Ca₃Au₈Si₃ [P1̄], neutral v_Au (site 2 of 4), supercell of 28 atoms by HSE06 -> N(E) within ~0.4 eV of E_F 0.320 states/eV per atom
Hf₄TeSe₃ [C2] by r2SCAN -> mean bond length at the Se site for 6-fold coordination 2.742 angstrom, mean bond length at the Te site for 6-fold coordination 2.799 angstrom
RbSbF₃Br(010) surface [P1̄], 20.4 Å thick by HSE06 -> average nearest-neighbor distance 2.286 angstrom, z_max − z_min of the slab's atomic positions 18.88 angstrom, minimum interatomic distance 1.926 angstrom
InCrO₂(112̄0) surface [R3̄m], 6.0 Å thick by LDA -> magnetic moment per atom 0.7 μB per atom